Simulation summary

formula & space group & functional & result \\
\hline
Ge₅S₄Se & R-3m & GGA-PBEsol & lowest zone-centre optic mode frequency (negative when imaginary) -89.91 1/cm \\
In₂BPSb₂ & I-4m2 & r2SCAN meta-GGA & volumetric mass density 5.492 g/cc; mean distance to the closest neighbouring atom 2.474 Å; cell length a 4.119 Å; lattice constant c 18.36 Å; mean B-site bond distance (CN = 4) 2.402 Å \\